{"compound": "Pb2MgF6", "space_group": "Fmmm", "method": "DFT-HSE06", "theoretical band gap [eV]": 6.1}